Simulation summary

Formula & Symmetry & System & Theory & Remark & Result \\
\hline
AlGaSb$_2$ & P-4m2 & Bi atom occupying an Al lattice site, an ordered alloy & HSE06 & spin-orbit coupling matters here, and is left out; a charge may not be stable & charge-state transition level (+2/+1) referenced to the VBM 0.17 eV; charge-state transition level (+2/+1) under the CBM 0.92 eV \\
rhombohedral BaTiO$_3$ & - & Ti-site vanadium & r2SCAN with HSE06 band edges & less sure for a partly filled d or f shell; the host's gap is unsure; this method missed its lab check & charge-state transition level (+1/0) referenced to the VBM 2.52 eV; charge-state transition level (+1/0) under the CBM 1.44 eV; charge-state transition level (0/-1) referenced to the VBM 2.79 eV; charge-state transition level (0/-1) under the CBM 1.17 eV; charge-state transition level (-1/-2) referenced to the VBM 3.10 eV; charge-state transition level (-1/-2) under the CBM 0.86 eV \\
ferroelectric LiTaO$_3$ & R3c, rhombohedral & $\mathrm{Cu_{Ta}}$ & r2SCAN with HSE06 band edges & less sure for a partly filled d or f shell; the host's gap is unsure; this method missed its lab check & charge-state transition level (-3/-4) referenced to the VBM 4.22 eV; charge-state transition level (-3/-4) under the CBM 1.22 eV \\
ordered Hf$_{0.5}$Zr$_{0.5}$O$_2$ & P$\bar{1}$, triclinic & $\mathrm{Pd_{Hf}}$, alloy with an ordered atomic arrangement & HSE06 & less sure for a partly filled d or f shell; the host's gap may be too narrow & charge-state transition level (-2/-3) referenced to the VBM 4.24 eV; charge-state transition level (-2/-3) under the CBM 1.21 eV; charge-state transition level (-3/-4) referenced to the VBM 5.12 eV; charge-state transition level (-3/-4) under the CBM 0.33 eV \\
α-Al2O3 & R-3c & N on O's site next to Zr on Al's site, in its lowest form at each charge & DD-r2SCAN & its two charges lie on unlike sites or axes; not checked against measurements & charge-state transition level (+1/0) referenced to the VBM 3.30 eV; pressure coefficient of the (+1/0) transition level relative to the valence band maximum -2 meV/GPa; d[E$_C$ − ε(+1/0)]/dP 52 meV/GPa \\
GaN & - & $\mathrm{V_{Ga}}$-$\mathrm{Ge_{Ga}}$ complex, spin magnetic moments of 2 and 1 μB in charge states 0 and -1, respectively & DD-r2SCAN & - & charge-state transition level (0/-1) referenced to the VBM 1.76 eV; charge-state transition level (0/-1) under the CBM 1.93 eV \\
Si & - & $\mathrm{Sn_{Si}}$-$\mathrm{Ga_{Si}}$ complex, spin magnetic moments of 1 and 0 μB in charge states 0 and -1, respectively & HSE06 & the pair isn't bound at some charges & charge-state transition level (0/-1) referenced to the VBM 0.21 eV; charge-state transition level (0/-1) under the CBM 0.93 eV \\
ordered GeSe$_{0.25}$S$_{0.75}$ & P$\bar{1}$, triclinic & $\mathrm{Ta_{Ge}}$, ordered compound, not a random alloy, Wyckoff site 2i, 3 × S at d$_{avg}$ = 2.44 Å & HSE06 & spin-orbit coupling matters here, and is left out; less sure for a partly filled d or f shell; a charge may not be stable & charge-state transition level (+3/+2) referenced to the VBM 0.10 eV; charge-state transition level (+3/+2) under the CBM 1.54 eV; charge-state transition level (-1/-2) referenced to the VBM 1.51 eV; charge-state transition level (-1/-2) under the CBM 0.13 eV \\